First-principles data

crystal; symmetry; theory; ħω_p (intraband, unscreened) [eV]; minimum unscreened plasma energy over polarizations [eV]; lowest-energy plasmon [eV]; localised surface plasmon Q factor (−ε1/ε2) for 633 nm light; solar absorptance αs (opaque) [%]; fraction of daylight transmitted by a 10-nm-thick film [%]
MgAu3Al2; P4/mmm; r²SCAN; 8.22; 7.54; 15.98; 1.3; 17; 18